Calculated properties

Compound & Case & Method & Remark & Solution energy Es per dissolved atom at the energetically preferred site, from O₂ gas (spin S = 1) [eV] \\
\hline
excess oxygen atom in a-TaC & not ZPE-corrected, lowest-energy site of one cell, surrounding Ta atoms at 2.03, 2.12, 2.12 and 2.36 Å & RPBE on rescaled r2SCAN geometries & not checked against measurements; a learned potential made the glass & -3.06 \\